Simulation summary

When double perovskite Ba$_{2}$NiMoO$_{6}$ is calculated with r2SCAN+U, the volumetric mass density is 6.64 g/cm³ and the energy relative to the most stable decomposition products is -23 meV/atom.

When TiRu6P4 in P-6m2 is calculated with r2SCAN, the volumetric mass density is 8.74 g/cm³, the energy relative to the most stable decomposition products is 34 meV/atom, the cohesive energy per atom is 5.76 eV per atom and the electronic density of states at the Fermi level N(E$_{F}$) is 0.37 per eV per atom.

When orthorhombic In$_{2}$SnSe$_{4}$ in Pnma is calculated with r2SCAN+rVV10, the volumetric mass density is 6.26 g/cm³, the energy relative to the most stable decomposition products is 17 meV/atom and the cohesive energy per atom is 3.40 eV per atom.

When Al8GeO14 in Pmc21 is calculated with r2SCAN, the volumetric mass density is 3.21 g/cm³, the energy relative to the most stable decomposition products is 96 meV/atom and the cohesive energy per atom is 6.17 eV per atom.

We ran r2SCAN on monoclinic Ag$_{5}$InSn in C2/c and found that its volumetric mass density is 9.54 g/cm³, its energy relative to the most stable decomposition products is 42 meV/atom, its cohesive energy per atom is 2.85 eV per atom and its electronic density of states at the Fermi level N(E$_{F}$) is 0.27 per eV per atom.

When tetragonal SrAcCrO$_{4}$ in I4mm is calculated with r2SCAN, the volumetric mass density is 7.39 g/cm³, the energy relative to the most stable decomposition products is -6 meV/atom and the cohesive energy per atom is 6.00 eV per atom.

When CsZnScS3 in Cmcm is calculated with r2SCAN+rVV10, the volumetric mass density is 3.82 g/cm³, the energy relative to the most stable decomposition products is -18 meV/atom and the cohesive energy per atom is 4.35 eV per atom.

We ran r2SCAN on hexagonal tricopper silicide (Cu$_{3}$Si) in P6$_{3}$/mmc and found that its volumetric mass density is 7.80 g/cm³, its energy relative to the most stable decomposition products is 24 meV/atom, its cohesive energy per atom is 4.14 eV per atom and its electronic density of states at the Fermi level N(E$_{F}$) is 0.25 per eV per atom.

We ran r2SCAN on CsCl-type TiRu and found that its volumetric mass density is 8.58 g/cm³, its energy relative to the most stable decomposition products is -266 meV/atom, its cohesive energy per atom is 6.33 eV per atom and its electronic density of states at the Fermi level N(E$_{F}$) is 0.23 per eV per atom.

We ran r2SCAN on Sr3ZnO in Pm-3m and found that its volumetric mass density is 4.16 g/cm³, its energy relative to the most stable decomposition products is 75 meV/atom, its cohesive energy per atom is 3.14 eV per atom and its electronic density of states at the Fermi level N(E$_{F}$) is 0.74 per eV per atom.

We ran r2SCAN on orthorhombic Ca$_{2}$Pd$_{2}$Bi in Fdd2 and found that its volumetric mass density is 6.97 g/cm³, its energy relative to the most stable decomposition products is 108 meV/atom, its cohesive energy per atom is 3.66 eV per atom and its electronic density of states at the Fermi level N(E$_{F}$) is 0.63 per eV per atom.

When monoclinic SrPt$_{2}$As$_{2}$ in P2$_{1}$/c is calculated with r2SCAN+rVV10, the volumetric mass density is 10.56 g/cm³, the energy relative to the most stable decomposition products is 55 meV/atom, the cohesive energy per atom is 4.91 eV per atom and the electronic density of states at the Fermi level N(E$_{F}$) is 0.56 per eV per atom.

We ran r2SCAN on hexagonal Tl$_{3}$MnO$_{4}$ in P6$_{3}$ and found that its volumetric mass density is 7.26 g/cm³, its energy relative to the most stable decomposition products is -12 meV/atom and its cohesive energy per atom is 3.83 eV per atom.

Measurements on Zr (Im-3m) find a density of 6.45 g/cm³ (β, high-temperature phase, first solid formed on freezing). When bcc zirconium is calculated with r2SCAN, the volumetric mass density is 6.62 g/cm³, the energy relative to the most stable decomposition products is 132 meV/atom and the electronic density of states at the Fermi level N(E$_{F}$) is 1.69 per eV per atom.

When PtSnS (orthorhombic) is measured, the density is 10.06 g/cm³ (X-ray density). We ran r2SCAN on cubic PtSnS in P2$_{1}$3 and found that its volumetric mass density is 9.80 g/cm³, its energy relative to the most stable decomposition products is -97 meV/atom and its cohesive energy per atom is 4.59 eV per atom.

We ran r2SCAN+rVV10 on monoclinic Dy$_{3}$SbO$_{3}$ in C2/m and found that its volumetric mass density is 8.54 g/cm³ and its energy relative to the most stable decomposition products is 26 meV/atom.

In experiments on HfO2 (P21/c), the density is 10050 kg/m³ (monoclinic) and the cohesive energy is 7.81 eV per atom (monoclinic, atomization enthalpy at 298 K, thermochemical cycle). We ran r2SCAN on monoclinic hafnium dioxide in P2$_{1}$/c and found that its volumetric mass density is 10.10 g/cm³, its energy relative to the most stable decomposition products is -389 meV/atom and its cohesive energy per atom is 7.82 eV per atom.

We ran r2SCAN on tetragonal LaAuAl$_{3}$ in I4mm and found that its volumetric mass density is 6.64 g/cm³, its energy relative to the most stable decomposition products is -49 meV/atom, its cohesive energy per atom is 4.35 eV per atom and its electronic density of states at the Fermi level N(E$_{F}$) is 0.24 per eV per atom.

When orthorhombic Cd$_{2}$ZnS$_{3}$ in Cmc2$_{1}$ is calculated with r2SCAN, the volumetric mass density is 4.60 g/cm³, the energy relative to the most stable decomposition products is 4 meV/atom and the cohesive energy per atom is 2.94 eV per atom.

We ran r2SCAN on tetragonal VCo$_{4}$Be$_{3}$ in P4/mmm and found that its volumetric mass density is 7.04 g/cm³, its energy relative to the most stable decomposition products is -20 meV/atom, its cohesive energy per atom is 4.63 eV per atom and its electronic density of states at the Fermi level N(E$_{F}$) is 0.27 per eV per atom.

When tetragonal Ba$_{3}$In$_{2}$O$_{5}$F$_{2}$ in I4/mmm is calculated with r2SCAN, the volumetric mass density is 6.29 g/cm³, the energy relative to the most stable decomposition products is 10 meV/atom and the cohesive energy per atom is 5.03 eV per atom.

We ran r2SCAN on BaPdSb2 in Cmcm and found that its volumetric mass density is 7.10 g/cm³, its energy relative to the most stable decomposition products is -30 meV/atom, its cohesive energy per atom is 3.71 eV per atom and its electronic density of states at the Fermi level N(E$_{F}$) is 0.29 per eV per atom.

Experiment gives Ti3AlC2 (P63/mmc) a density of 4.2 g/cm³ (312 MAX phase). We ran r2SCAN on titanium aluminium carbide 312 MAX phase and found that its volumetric mass density is 4.25 g/cm³, its energy relative to the most stable decomposition products is -9 meV/atom, its cohesive energy per atom is 6.36 eV per atom and its electronic density of states at the Fermi level N(E$_{F}$) is 0.28 per eV per atom.

When hexagonal SrCuP in P6$_{3}$/mmc is calculated with r2SCAN, the volumetric mass density is 4.87 g/cm³, the energy relative to the most stable decomposition products is -124 meV/atom, the cohesive energy per atom is 3.98 eV per atom and the electronic density of states at the Fermi level N(E$_{F}$) is 0.048 per eV per atom.

When cubic ScCo$_{2}$ in Fd-3m (non-spin-polarized) is calculated with r2SCAN, the volumetric mass density is 6.94 g/cm³, the cohesive energy per atom is 4.62 eV per atom and the electronic density of states at the Fermi level N(E$_{F}$) is 0.97 per eV per atom.

We ran r2SCAN+rVV10 on Ag2Mg2TeO6 in C2/m and found that its volumetric mass density is 5.43 g/cm³, its energy relative to the most stable decomposition products is 27 meV/atom and its cohesive energy per atom is 4.31 eV per atom.

When BaAg2SnS4 (I222) is measured, the density is 5.022 g/cm³ (orthorhombic, X-ray density). We ran r2SCAN on orthorhombic BaAg$_{2}$SnS$_{4}$ in I222 and found that its volumetric mass density is 4.90 g/cm³, its energy relative to the most stable decomposition products is -44 meV/atom and its cohesive energy per atom is 3.79 eV per atom.

We ran r2SCAN on La4Ga6O15 in Ima2 and found that its volumetric mass density is 5.94 g/cm³, its energy relative to the most stable decomposition products is 12 meV/atom and its cohesive energy per atom is 5.79 eV per atom.

We ran r2SCAN on tetragonal LaAgSb$_{2}$ in P4/nmm and found that its volumetric mass density is 7.56 g/cm³, its energy relative to the most stable decomposition products is -60 meV/atom, its cohesive energy per atom is 3.82 eV per atom and its electronic density of states at the Fermi level N(E$_{F}$) is 0.17 per eV per atom.

When monoclinic Sc$_{4}$GeTe$_{4}$ in C2/m is calculated with r2SCAN+D4, the volumetric mass density is 5.29 g/cm³, the energy relative to the most stable decomposition products is 4 meV/atom and the electronic density of states at the Fermi level N(E$_{F}$) is 0.08 per eV per atom.

As measured, TaN (hexagonal, P-62m) has a cohesive energy of 7.8 eV per atom (atomization enthalpy at 298 K, thermochemical cycle). As measured, TaN (phase not stated) has a density of 13.7 g/cm³. When θ-TaN in P-6m2 is calculated with r2SCAN, the volumetric mass density is 15.03 g/cm³, the energy relative to the most stable decomposition products is 22 meV/atom, the cohesive energy per atom is 7.71 eV per atom and the electronic density of states at the Fermi level N(E$_{F}$) is 0.03 per eV per atom.

We ran r2SCAN on ε-Au$_{3}$In and found that its volumetric mass density is 15.92 g/cm³, its energy relative to the most stable decomposition products is 0 meV/atom, its cohesive energy per atom is 3.28 eV per atom and its electronic density of states at the Fermi level N(E$_{F}$) is 0.31 per eV per atom.